Ta2Mn21C6 (Fmm2)
functional: r²SCAN
shortest Mn–C bond length: 2.01 Å
closest Mn–Mn contact distance: 2.34 Å
shortest Ta–Mn bond length: 2.53 Å

YB3O6 (Pca21)
functional: r²SCAN
shortest B–O bond length: 1.42 Å
shortest Y–O bond length: 2.29 Å